First-principles data

crystal & symmetry & system & functional & remark & result \\
\hline
TaAs & I41md & free-standing 0.6 nm diameter [110] nanowire, 8 atoms per repeat, as Ta4As4 & r²SCAN & this method missed its lab check on elements' work functions; partly reconstructed from the ideal cut & electron work function 4.39 eV \\
vanadium disilicide & P6$_2$22, #180 & free-standing wire, 0.48 nm across and running along [0001],, 9 atoms per unit cell, composition V$_3$Si$_6$ & PBEsol on rescaled r2SCAN geometries & partly reconstructed from the ideal cut; functionals differ widely on its moments & g(E$_F$), electronic density of states per atom at the Fermi level 0.883 states/(eV atom) \\
single ruthenium adatom on Cu(100) whose surface layer is a quarter Ti & - & - & r2SCAN+rVV10 & this method missed its lab check on metal adatoms; the adatom is metastable, as it's lower once it enters or rearranges the surface; the added element's arrangement is assumed & E$_b$ of the adatom relative to the free atom (negative = bound) -5.669 eV \\
SiN adsorbed on Si-terminated Mo3Si(110) & - & - & RPBE//rev-vdW-DF2 & the same calculation in rev-vdW-DF2 missed its lab check & formation energy w.r.t. NH$_3$(g) + SiH$_4$(g) + H$_2$(g) 0.25 eV \\
the gas-phase reaction cyclo[C(CH3)(SiCl3)CHCHCHCH] → cyclo[C(SiCl3)CHCHCHCH] + CH3 & - & - & a collision-limit estimate on r2SCAN-D4//PBE0-D3(BJ) with Lindemann falloff & not checked against measurements & lg(k$_{upper}$ / s⁻¹) at 300 °C, 100 Pa of N$_2$ -4.5 \\
a-InGaZnO$_4$ at a low density of 5.53 g/cm³ & - & In atom (with a share of the trapped electrons; neighbours O at 2.13, 2.23 and 2.30 Å; nearest metal Zn at 2.82 Å; 4.48 Å from the defect) at interstitial H (charge -1; as a hydroxyl; nearest metals Zn at 2.3 Å, Zn at 2.4 Å, Ga at 3.0 Å, In at 3.0 Å and Zn at 3.0 Å) & HSE06 ΔSCF on r2SCAN geometries & not checked against measurements; a learned potential made the glass; metals trap two of the electrons, and in HSE06 such forms are almost never as stable as charge +1; includes a lasting rearrangement of the glass; without the cell's charged background, about 0.2 eV higher per unit of positive charge & In 3d chemical shift in binding energy, referenced to the average of all In sites in the defect-free film -0.52 eV \\
diamond cubic silicon & - & fluorine-fluorine pair ($\mathrm{F_{i}}$–$\mathrm{F_{i}}$), lowest formation energy configuration for each q & r²SCAN & the pair may not be bound & lowest principal value of the force dipole tensor at defect charge q = +2, Fermi level at the top of the valence band (positive when it dilates the crystal) 8.4 eV; intermediate principal double-force moment of the defect (elastic dipole, positive = expansive), charge +2, Fermi level at the top of the valence band 15.7 eV; P$_{max}$(q = +2, E$_F$ = E$_{VBM}$), largest eigenvalue of the elastic dipole tensor (positive = expansion) 22.6 eV \\
adsorbed Ir monomer on the clean (0001) surface of beta-Si$_3$N$_4$ & - & - & r2SCAN+rVV10 & this method missed its lab check on metal adatoms; the surface is metastable, as it has a lower form & E$_b$ of the adatom relative to the free atom (negative = bound) -6.008 eV \\
vapor-phase ligand metathesis of In(CH3)3 with AlCl3 giving In(CH3)2Cl and Al(CH3)Cl2 & - & - & r2SCAN-D4//ωB97X-D3(BJ) & not checked against measurements & 298 K reaction enthalpy -28.4 kJ/mol \\
clean (11$\bar{2}$0) surface of GaN & - & reaction H2O(g) → OH* + H* (dissociative adsorption; OH goes to the Ga atom and H to the N atom) at two bonded surface atoms (bare Ga and bare N), cell cross-section 1.14 nm² parallel to the surface & RPBE//r2SCAN+rVV10 & not checked against measurements & adsorption energy before reaction (negative if bound) -0.93 eV; product energy referenced to the separated reactants -1.10 eV \\
adsorbate-free Rh(111) & - & C atom (bonded to 2 H, O and C; one of 4 alike) of intact adsorbed Si(OEt)4, θ = 1.01 nm⁻² & RPBE ΔSCF on r2SCAN+rVV10 geometries & not checked against measurements; the hole is probably overscreened in this small cell & core-level C 1s binding-energy shift (relative to C bonded to 2 H, O and C in gaseous Si(OEt)4, after adding the adsorbate-free surface's work function) -0.30 eV \\
Pca2₁ HfO$_2$ with 6.25% Be on cation sites, compensated by vacancies on 3.12% of O sites & - & at zero stress, single quasirandom Hf$_{30}$Be$_2$O$_{62}$ supercell without domain walls, tensor axes: 1 long axis, 3 along P (P = 0 in fluorite) & LDA & not checked against measurements & elastic stiffness constant C$_{11}$ 365 GPa; elastic stiffness constant C$_{22}$ 384 GPa; elastic stiffness constant C$_{33}$ 387 GPa; elastic stiffness constant C$_{23}$ 135 GPa; elastic stiffness constant C$_{13}$ 125 GPa; elastic stiffness constant C$_{12}$ 148 GPa \\
gaseous Co(CO)(NO)(CNMe)⁺ & - & doublet, cation of: carbonyl(methyl isocyanide)(nitrosyl)cobalt & ωB97X-D3(BJ) & - & Co Hirshfeld charge 0.32 e; total Hirshfeld charge of the carbon monoxide ligand 0.18 e; Hirshfeld charge on the nitrosyl ligand 0.17 e; Hirshfeld charge on the methyl isocyanide ligand 0.33 e; Hirshfeld atomic spin population of cobalt 1.80; Hirshfeld spin population on the carbonyl ligand 0.01 \\
neutral Li atom interacting with a neutral Cd atom in vacuum & - & lowest state found, impact parameter b = 0, vs. E$_{cm}$ & scalar-relativistic PBE0 & not checked against measurements & classical turning point at 1 eV 2.030 Å; classical turning point at 3 eV 1.707 Å; classical turning point at 10 eV 1.316 Å; classical turning point at 30 eV 1.017 Å; classical turning point at 100 eV 0.740 Å; classical turning point at 300 eV 0.513 Å \\
a-In$_2$O$_3$ & - & O atom (of a hydroxyl; neighbours In at 2.19 Å (which has 5 O), In at 2.25 Å (5 O), In at 2.54 Å (6 O); H at 0.978 Å; 0.98 Å from the defect) at interstitial H (charge +1; as a hydroxyl; nearest metals In at 2.6 Å, In at 2.6 Å, In at 2.6 Å, In at 3.1 Å and In at 3.5 Å), spectral broadening 1 eV, measured ZnO peak used as the energy calibration standard & r2SCAN with half a core hole & such values missed their lab check; a learned potential made the glass & onset energy of the oxygen K-edge NEXAFS spectrum at the 0.25 Mb level 533.11 eV; normalized first moment of the O K-edge XAS spectrum over 528–548 eV 539.72 eV; O K-edge XAS peak position (1st of 3 peaks) 536.7 eV; O K-edge photoabsorption peak location (no. 2 of 3) 538.8 eV; O K-edge XANES peak position (peak 3 of 3) 540.1 eV \\
aqueous species TiOCl$_3$(OH)²⁻ & - & square pyramidal, singlet & ωB97M-V/SMD//B3LYP-D4 with 12 explicit outer waters & - & net intrinsic atomic orbital charge of the outer-sphere water molecules -0.42 e \\
O vacancy near the interface of a HfO$_2$ and SiO$_2$ bilayer on Si(001), HfO$_2$ outermost & - & 0.1 Å into the amorphous HfO2 from interface 2, the first interface of SiO2 with HfO2, total charge +1, reaction: H in the O vacancy → the vacancy + H on a nearby anion & r2SCAN + harmonic transition-state theory & one path at one site in one model; only H's modes are counted, with one too many at the saddle; no tunnelling; not checked against measurements & forward kinetic isotope effect, k$_H$/k$_D$, at 125 °C 1.1; forward kinetic isotope effect, k$_H$/k$_D$, at 400 °C 1.1 \\
adsorbate-free Ru(0001) & - & band of the symmetric N-H stretch of NH2 bonded to N and Ru (one mode per cell) at the reacting site after the step N2H4 → NHNH2* + H* (N2H4 dissociates at a bond to H), cell covering 1.0 square nanometres & PBEsol & not checked against measurements; the product may have lower forms & out-of-plane IR intensity per cell 1.0 km/mol \\
Mo monomer at an A step (square microfacet) on Ir(111) & - & - & transition-state theory on r2SCAN+rVV10 & this method missed its lab check on barriers; the prefactor is assumed, and may be tenfold off & exchange rate per path for step descent at 25 °C 350 s⁻¹; exchange rate per path for step descent at 100 °C 36000 s⁻¹; exchange rate per path for step descent at 250 °C 7.2e+06 s⁻¹; exchange rate per path for step descent at 400 °C 1.4e+08 s⁻¹ \\
Mo2N & I41/amd & dissolved Ag, rich limits set by the pure elements or spontaneous vacancies, ignoring other compounds & PBEsol on r2SCAN geometries & not checked against measurements; the host's order may not be its lowest; the perfect host can distort, which makes this less sure; a lower, rearranged form of the interstitial may be missing; this route is in doubt & equilibrium activation energy for diffusion by the interstitial mechanism, relative to its most stable site (Mo-rich limit) 6.62 eV; equilibrium activation energy for diffusion by the interstitial mechanism, relative to its most stable site (N-rich limit) 6.92 eV \\
initially adsorbate-free β-Ga$_2$O$_3$(010) surface in a rearranged configuration, carrying adsorbed H at 20.4/nm² & - & reaction 1/2 H2(g) → H(surface), simulation cell with a 1.37 nm² cross-section parallel to the surface & HSE06//r2SCAN+rVV10 & not checked against measurements; a rebuilt layer, which a real surface needn't reach & integral reaction energy at this coverage, averaged from zero coverage -0.22 eV; ΔE$_r$ averaged over the coverage interval starting at 14.6 nm⁻² and ending at this coverage 0.19 eV \\
bare alpha-Al$_2$O$_3$ (0001) & - & Cl atom (bonded to Al of the surface) of the adsorbed product of the step HfCl4 → HfCl3* + Cl*, θ = 0.73 nm⁻² & r2SCAN on r2SCAN+rVV10 geometries & the product may have lower forms & Bader charge on Cl in the ground state -0.83 e; Q$_{Bader}$ of Cl (final state, incl. core-hole charge) 0.04 e; number of electrons gained by the adsorbate on core-hole formation from Bader analysis, which overestimates the charge transfer 0.14 \\
the gas-phase reaction Ga(nBu)Cl2 → GaHCl2 + C4H8 & - & C4H8: 1-butene & transition-state theory on CCSD(T)//PBE0-D3(BJ) & not checked against measurements & log10 of the HPL rate constant k∞ in s⁻¹ at 200 °C -6.8; log10 of the HPL rate constant k∞ in s⁻¹ at 300 °C -3.3; log10 of the HPL rate constant k∞ in s⁻¹ at 400 °C -0.8 \\
gas-phase dissociative ionization e⁻ + SeH(NMe2) → Se(NMe2)⁺ + H + 2 e⁻ & - & - & CCSD(T)//ωB97X-D3(BJ) & not checked against measurements & thermochemical threshold at 0 K 10.36 eV \\